DFT results

We ran DFT (r2SCAN) on tetragonal Ti<sub>3</sub>Mn<sub>2</sub> (#123) and found that its (ρλ)_max (worst transport axis) is 31.4 ×10⁻¹⁶ Ω m² and its transport spin polarisation is -36 %.